Simulation summary

At the DFT-PBEsol level, Ir₃PtNi₂ [P3m1, #156] shows a density of 18.52 g/cm³, a mean distance to the nearest neighbour of 2.566 Å, a lattice constant a of 2.690 Å, a lattice constant c of 12.72 Å and a mean distance from the Ir site to its 12 nearest neighbours of 2.690 Å.
According to DFT (r2SCAN), CdSnAs₂ [Ama2, #40] has a density of 5.540 g/cm³, a mean distance to the nearest neighbour of 2.608 Å, a lattice constant a of 8.688 Å, a lattice constant b of 8.667 Å and a lattice constant c of 12.13 Å. In the lab, CdSnAs2 (chalcopyrite, I-42d) shows a density of 5.716 g/cm³ (298 K, X-ray).
At the DFT (r2SCAN) level, RbTlRuF₆ [F4̄3m, #216] shows a density of 5.388 g/cm³, a mean distance to the nearest neighbour of 2.174 Å, a lattice constant a of 8.538 Å and a mean distance from the Rb site to its 12 nearest neighbours of 3.026 Å.
At the DFT (r2SCAN) level, Ti2WRu3Si3 [Amm2] shows a density of 8.705 g/cm³, a mean distance to the nearest neighbour of 2.478 Å, a lattice constant a of 3.622 Å, a lattice constant b of 10.84 Å, a lattice constant c of 6.480 Å and a mean distance from the Ti site to its 11 nearest neighbours of 2.776 Å.
At the DFT (r2SCAN) level, CaPdS₂O [Cmcm, #63] shows a density of 4.301 g/cm³, a mean distance to the nearest neighbour of 2.196 Å, a lattice constant a of 4.928 Å, a lattice constant b of 11.96 Å, a lattice constant c of 5.939 Å and a mean distance from the Ca site to its 2 nearest neighbours of 2.500 Å.
At the DFT-PBEsol level, LuBiK2F8 [P4/mmm] shows a density of 5.529 g/cm³, a mean distance to the nearest neighbour of 2.375 Å, a lattice constant a of 3.862 Å, a lattice constant c of 24.74 Å and a mean distance from the Bi site to its 8 nearest neighbours of 2.356 Å.
According to r2SCAN+D3(BJ), Ga₂SSe₂ [R3m, #160] has a density of 5.296 g/cm³, a mean distance to the nearest neighbour of 2.478 Å, a lattice constant a of 3.640 Å, a lattice constant c of 27.00 Å and a mean distance from the Ga site to its 6 nearest neighbours of 2.583 Å.
At the DFT (r2SCAN) level, SrY₂H₈ [P4/mmm, #123] shows a density of 2.801 g/cm³, a mean distance to the nearest neighbour of 2.252 Å, a lattice constant a of 5.274 Å, a lattice constant c of 5.830 Å and a mean distance from the H site to its 8 nearest neighbours of 2.491 Å.